Calculated properties

Compound, Case, Theory, Remark, Thermochemical threshold energy at 0 K [eV]
gas-phase dissociative ionization e⁻ + IrCp(NCMe) → IrCp + MeCN⁺ + 2 e⁻, NCMe: acetonitrile, r²SCAN-D4//ωB97X-D3(BJ), not checked against measurements, 14.87
the gas-phase dissociative ionization e⁻ + TaCl5(PH3) → TaCl5⁺ + PH3 + 2 e⁻, -, CCSD(T)//ωB97X-D3(BJ), not checked against measurements, 10.97
gas-phase dissociative electron attachment e⁻ + NbPhCl4 → NbPhCl3 + Cl⁻, -, r²SCAN-D4//ωB97X-D3(BJ), not checked against measurements, -0.23
the gas-phase dissociative ionization e⁻ + Ge(hmds)(OH) → Ge(hmds)⁺ + OH + 2 e⁻, hmds: bis(trimethylsilyl)amido, ωB97M-V//ωB97X-D3(BJ), not checked against measurements, 10.00
gas-phase dissociative ionization e⁻ + InH(NMe2)2 → InH(NMe2)⁺ + NMe2 + 2 e⁻, -, CCSD(T)//ωB97X-D3(BJ), not checked against measurements, 9.07
gas-phase dissociative electron attachment e⁻ + Cr(CO)4(CNMe) → Cr(CO)4 + CNMe⁻ (as loosely held pieces), CNMe: methyl isocyanide, ωB97M-V//ωB97X-D3(BJ), not checked against measurements, 1.96
gas-phase dissociative ionization e⁻ + NbCl5(SMe2) → NbCl4(SMe2) + Cl⁺ + 2 e⁻, -, PBE0-D3(BJ)//ωB97X-D3(BJ), not checked against measurements, 15.83
gas-phase dissociative electron attachment e⁻ + ZrH(NHMe)3 → Zr(NHMe)3 + H⁻, -, CCSD(T)//ωB97X-D3(BJ), not checked against measurements, 2.46